Calculated properties

LDA predicts that the V_Zn[0] defect (site 4 of 5) in Zn8S4Se3Te (space group #25) (32-atom cell, chemical potentials of the pure elements) (remark: doubtful: it includes the strain energy of another functional's geometry) has an energy of formation of 3.60 eV.
r2SCAN gives La2Pt3Al4Sn (space group P-4m2) a lattice constant a of 4.382 Å and a unit cell dimension c of 10.62 Å.
r2SCAN predicts that Ga5N2PAs2 (space group #160) has an incompressibility of 97 GPa.
HISS+SOC gives a HgZn4S2Te3(010) slab (space group #8) (t_film = 6.2 Å) a theoretical band gap of 2.74 eV.